In₂TeSe₄ (No. 87) was studied in r2SCAN+rVV10, where its conduction-band effective mass equals 0.24 mₑ. Ba₂CaAg₂ (No. 127) was studied in DFT-r2SCAN, where its density of states at the Fermi level equals 0.65 per eV per atom. Sr2MgZn2Sn2(PO4)4 (P1) was studied in DFT-r2SCAN, where its closest P–O contact distance equals 1.51 Å, its closest Mg–O contact distance equals 1.96 Å, its closest Zn–O contact distance equals 2.03 Å, its closest Sn–O contact distance equals 2.11 Å and its closest Sr–O contact distance equals 2.39 Å. Within r2SCAN+rVV10 shifted to the HSE06 gap, BiAlSCl₄ (No. 82) is found to have a RI (long-wavelength limit) of 2.05, an ε∞ of 4.19, a refractive index at a wavelength of 589 nm of 2.13, a static electronic birefringence of 0.014, a Δn(589 nm) of 0.016 and a νd of 17. Ni₅P₆TeO₂₄ (No. 146) was studied in r2SCAN+U shifted to the HSE06 gap, where its RI (long-wavelength limit) equals 3.84, its ε∞ equals 14.8, its refractive index at a wavelength of 589 nm equals 1.51, its static electronic birefringence equals 1.025, its Δn(589 nm) equals 0.055 and its direct absorption onset at α = 1 μm⁻¹ equals 0.35 eV. Fe₂RhPt (No. 123) was studied in DFT-r2SCAN, where its Fermi-level DOS projected onto Fe 3d orbitals (per eV per Fe atom) equals 0.62, its Fermi-level DOS projected onto Rh 4d orbitals (per eV per Rh atom) equals 0.42 and its Fermi-level DOS projected onto Pt 5d orbitals (per eV per Pt atom) equals 0.22. Within DFT-r2SCAN, Pd₄Pt₂Cu₃ (No. 12) is found to have a C44 of 59.3 GPa, a C55 of 15.3 GPa, a C66 of 61.9 GPa, a C15 of -13.5 GPa, a C25 of 3.0 GPa and a C35 of -4.7 GPa. KCa2AcTe4 (P2/m) was studied in DFT-r2SCAN, where its r2SCAN gap without SOC equals 1.37 eV. Sr₂Pt₄AuSi₃ (No. 115) was studied in DFT-r2SCAN, where its real part ε1 of the complex permittivity for 633 nm light equals -6.7 and its imaginary dielectric function ε2(633 nm) equals 13. Within r2SCAN+rVV10, Nb₂PTe₂ (No. 166) is found to have a Nb 4d electron count per atom (filled states) of 4.4, a DOS-weighted average of E − EF over occupied Nb 4d states of -3.38 eV, a P 3p electron count per atom (filled states) of 3.5, a DOS-weighted average of E − EF over occupied P 3p states of -5.14 eV, a Te 5s electron count per atom (filled states) of 1.8 and a DOS-weighted average of E − EF over occupied Te 5s states of -11.53 eV. BaCo(CO3)F2 (P63) was studied in r2SCAN+U, where its K0 equals 68 GPa. Sb₂AsSe₂ (No. 12) was studied in r2SCAN with spin–orbit coupling, where its VB spin splitting equals 0.00 meV, its valence-band spin-splitting coefficient α equals 0.00 eV Å, its conduction-band spin splitting equals 0.00 meV and its linear spin-splitting coefficient of the conduction band equals 0.00 eV Å. KNiIO₆ (No. 149) was studied in DFT-r2SCAN, where its closest Ni–O contact distance equals 1.87 Å, its closest I–O contact distance equals 1.89 Å and its closest K–O contact distance equals 2.72 Å. C11H17N5O (P-1) was studied in DFT-HSE06, where its calculated direct band gap equals 6.27 eV and its calculated electronic band gap Eg with SOC included equals 6.25 eV. Within DFT-r2SCAN, Sr₂HfPd₃Sb₄ (No. 115) is found to have an interband contribution to ε2 at 3 eV of 12 and an interband contribution to ε2 at 5 eV of 8.7. Within DFT-HSE06, LiDyP₄O₁₂ (No. 15) (remark: 4f levels left out) is found to have a calculated band gap of 8.10 eV. YFeAl₃ (No. 62) was studied in DFT-r2SCAN, where its net magnetization equals 0.00 μB per atom. Y2NS (R3m) was studied in DFT-r2SCAN, where its volume per atom equals 18.0 Å³/atom. Ta5Mn4Fe (P4/mmm) was studied in DFT-r2SCAN, where its DOS at EF with SOC equals 0.43 per eV per atom and its atomisation energy per atom including spin-orbit effects equals 5.63 eV per atom. Within DFT-r2SCAN, Cu₂HgGeTeS₃ (No. 8) is found to have a Cu 3d electron count per atom (filled states) of 9.8, an occupied Cu 3d band center relative to the valence band maximum of -2.02 eV, a Hg 5d electron count per atom (filled states) of 10, an occupied Hg 5d band center relative to the valence band maximum of -7.37 eV, a Ge 4s electron count per atom (filled states) of 1.3 and an occupied Ge 4s band center relative to the valence band maximum of -10.45 eV. Rb₂KRhF₆ (No. 225) was studied in r2SCAN shifted to the HSE06 gap, where its direct absorption onset at α = 10 μm⁻¹ equals 8.25 eV, its 589 nm absorption coefficient due to k-conserving transitions equals 0.00 per μm and its maximum theoretical PV efficiency for a 0.5-micrometer-thick absorber (direct absorption only) equals 0.0 %. Ca₃ZnO₄ (No. 31) was studied in DFT-r2SCAN, where its K/μ equals 3.09, its speed of sound (longitudinal) equals 6.31 km/s, its vt equals 3.00 km/s, its Debye sound velocity vD equals 3.37 km/s, its characteristic Debye temperature Θ equals 406 K and its minimum lattice contribution to the thermal conductivity equals 1.1 W m⁻¹ K⁻¹. YBiSe₃ (No. 11) was studied in r2SCAN+rVV10, where its C11 equals 57.1 GPa, its C12 equals 21.7 GPa, its C13 equals 22.3 GPa, its C22 equals 82.9 GPa, its C23 equals 22.2 GPa and its C33 equals 57.4 GPa. Ca₆SnGe₂ (No. 71) was studied in DFT-r2SCAN, where its net magnetization equals 0.20 μB per atom. TlIO4 (I41/a) was studied in DFT-r2SCAN, where its Vzz(O) equals 18.7 ×10²¹ V/m², its ηQ(O) equals 0.05, its magnitude of the O quadrupole coupling constant equals 11.6 MHz and its highest pure quadrupole resonance frequency of oxygen equals 3.48 MHz. Within DFT-r2SCAN, BaPt₂Sn₂ (No. 11) is found to have a bare plasma frequency ωpl of 3.79 eV, a √⟨v_F²⟩ of 5.58 ×10⁵ m/s, a λ × ρ0 of 20.5 ×10⁻¹⁶ Ω m², a min. plasma freq. of 2.79 eV, a highest plasma frequency ωp in any direction of 4.58 eV and a product of resistivity and electron mean free path along the most favourable axis of 14.0 ×10⁻¹⁶ Ω m². RhPdSn (No. 62) was studied in DFT-r2SCAN, where its C44 equals 54.2 GPa, its C55 equals 26.6 GPa and its C66 equals 34.5 GPa. VWMo6 (Cmmm) was studied in DFT-r2SCAN, where its bare plasma frequency ωpl equals 7.61 eV, its √⟨v_F²⟩ equals 8.56 ×10⁵ m/s, its λ × ρ0 equals 7.62 ×10⁻¹⁶ Ω m², its min. plasma freq. equals 7.42 eV, its highest plasma frequency ωp in any direction equals 7.75 eV and its product of resistivity and electron mean free path along the most favourable axis equals 7.39 ×10⁻¹⁶ Ω m². RbSrPdF₆ (No. 74) was studied in DFT-r2SCAN, where its maximum sphere-projected spin moment equals 0.57 μ_B, its average spin splitting in the highest 1 eV of occupied states equals 0.005 eV, its average spin splitting within 1 eV above the conduction band minimum equals 0.007 eV and its total energy of the lowest non-AM ordering minus that of the lowest AM ordering equals 0.0 meV per magnetic atom. Within r2SCAN+rVV10, NiTeSe (No. 8) is found to have an average volume of nickel atoms by Bader partitioning of 11.3 Å^3, an average volume of tellurium atoms by Bader partitioning of 28.2 Å^3 and an average volume of selenium atoms by Bader partitioning of 23.6 Å^3. Y₂RhAgGa₄ (No. 38) was studied in DFT-r2SCAN, where its average volume of yttrium atoms by Bader partitioning equals 15.5 Å^3, its average volume of rhodium atoms by Bader partitioning equals 22.3 Å^3, its average volume of silver atoms by Bader partitioning equals 21.3 Å^3 and its average volume of gallium atoms by Bader partitioning equals 18.5 Å^3. Ca₂Rh₅ZnP₂ (No. 127) was studied in DFT-r2SCAN, where its Rh 4d electron count per atom (filled states) equals 8.5, its DOS-weighted average of E − EF over occupied Rh 4d states equals -2.86 eV, its Zn 3d electron count per atom (filled states) equals 10, its DOS-weighted average of E − EF over occupied Zn 3d states equals -7.11 eV, its P 3p electron count per atom (filled states) equals 3.6 and its DOS-weighted average of E − EF over occupied P 3p states equals -5.59 eV.